Q: What does r2SCAN+D3(BJ) give for trigonal TiZrPtS6 (titanium zirconium platinum sulfide) (P3m1)?
A: The V/N is 20.2 Å³/atom.

Q: What does SevenNet-l3i5+D3(BJ) (machine-learned potential) give for rhombohedral As4HgIn4Te (R3m)?
A: The frequency of the lowest Γ-point optical mode (negative values denote imaginary frequencies) is 13.97 cm^-1.

Task: estimate the HSE06 result for Au2CuAl3 (P-3m1).
Answer: frequency of the lowest Γ-point optical mode (negative values denote imaginary frequencies) 13.36 cm^-1

Task: estimate the r²SCAN result for orthorhombic CHf3N3Zr (Immm).
Answer: V/N 11.9 Å³/atom

Q: What does PBEsol give for tetragonal PbZn3O4 (lead zinc oxide) (P-4m2)?
A: The heat of formation is -1.29 eV per atom.

Q: What does r²SCAN give for Ge2Sn4Se5Te (P3m1) (-1.5% biaxial strain in the (11-20) plane)?
A: The V/N is 26.7 Å³/atom.

Task: estimate the rVV10 result for SnGeTe3 (R-3).
Answer: V/N 32.9 Å³/atom

Task: estimate the r²SCAN result for tetragonal Ba3Sc2S6 (barium scandium sulfide) (I4/mmm) (cell parameters taken from Ba3Lu2S6) (remark: without LO-TO splitting).
Answer: highest Γ-point phonon frequency 409 cm^-1

Task: estimate the PET-MAD-S 1.6 (machine-learned potential) result for rhombohedral Al2As4In5P3 (R3m) (+2.25% [1-100]/[0001] shear strain).
Answer: energy difference ΔE with respect to the unstrained lattice 1.232 meV/atom and shear stress component 0.648 GPa

Q: What does r²SCAN give for orthorhombic Rb-Cs-Au-Bi compound RbCsAuBi (Ama2)?
A: The heat of formation is -0.53 eV per atom.

Q: What does r²SCAN give for PdAl4Si (I41/amd)?
A: The phonon-induced electrical resistivity parallel to the basal plane at 300 K is 23.90 μΩ cm, the phonon contribution to the c-axis resistivity at 300 K is 22.92 μΩ cm, the electron-phonon coupling parameter is 0.334 and the average distance an electron travels between collisions at 300 K is 9.854 nm.

Task: estimate the HSE06 result for cubic C3S (P-43m) (cell parameters taken from Ca3GeO5).
Answer: theoretical bandgap energy 4.73 eV

Q: What does PBEsol give for cubic RbVCl6 (rubidium vanadium chloride) (F-43m) (remark: doubtful)?
A: The me* is 1.76 m_e.

Q: What does PBEsol give for monoclinic Nb2S5 (niobium sulfide) (C2/m)?
A: The frequency of the lowest Γ-point optical mode (negative values denote imaginary frequencies) is 13.98 cm^-1.

Q: What does r²SCAN give for monoclinic zirconium(IV) oxide (C2/m) (remark: without LO-TO splitting)?
A: The highest Γ-point phonon frequency is 769 cm^-1.
Measurements on ZrO2 (monoclinic, P21/c) find a highest zone-centre phonon of 757 cm⁻¹ (highest Raman-active mode, Raman spectroscopy).

Task: estimate the PBEsol result for hexagonal Ca2PdCuP2 (calcium palladium copper phosphide) (P-6m2).
Answer: unit cell dimension a 4.003 angstrom, c 8.093 angstrom, ρ 4.614 g cm⁻³ and nearest-neighbor distance averaged over all atoms 2.563 angstrom